First-principles data

## Zr3Os2Hg2 in P4/mmm
r2SCAN results
magnetic moment per atom: 0.00 μ_B/atom

## CsK(SH)(SeH) in P21
r²SCAN+rVV10 results
mean atomic volume: 27.4 A^3/atom

## Cu2Mg2Sr2BaAs2P2 in P-3, no. 147
the study of doping limits (r²SCAN, against HSE06's band edges) results
EF − EV at the p-type doping limit: -0.79 eV
EC − EF at the n-type doping limit: 0.55 eV

## Ba3MoN4 (barium molybdenum nitride) in Pbca, no. 61
r2SCAN results
ΔHf: -1.08 eV/atom

## Al8In10ZnSiP20 in P1, no. 1, (10-1) facet
r²SCAN+rVV10 results
surface energy: 1.20 J/m²

## Zn16Mg2P6Se9 in C222, no. 21
r²SCAN+rVV10 results
mean atomic volume: 20.7 A^3/atom

## Li3W2N5 in Cmc21
G0W0 with spin-orbit coupling results
calculated band-gap energy: 3.09 eV

## Zr12Sn2RuTaO32 in I-42m
r2SCAN results
ΔHf: -3.23 eV/atom

## beta-V2O5 in P21/m
a search for hops corrected in HSE06 (with a learned potential, which alone relaxed some or all structures) results
remark: here with no correction for the supercell's size
activation energy for oxygen migration by the vacancy mechanism along the most favourable path, calculated with HSE06: 0.95 eV

## Ba2ThTiO6 (barium thorium titanium oxide) in R-3, no. 148
r2SCAN results
mean atomic volume: 15.4 A^3/atom

## gadolinium hydride oxide in F-43m, no. 216
PBEsol, at the ground state's structure results
predicted Ce³⁺ 5d level position below the host CBM: 0.52 eV

## Pd9Ti12Se8S16 in R-3m, (0001) surface, slab: large
BEEF-vdW, on RPBE's structures results
O adsorption energy (BEEF-vdW): 0.93 eV
BEEF-vdW-computed energy of adsorption for OOH: 3.73 eV
BEEF-vdW adsorption energy of O relative to that of OOH: -2.80 eV